Simulation summary

* NiCd3O4 (Pmmm): PBEsol+DMFT maximum long-time d-shell magnetic moment in the paramagnetic phase 1.906 μB, max. d-shell μ_inst 1.931 μB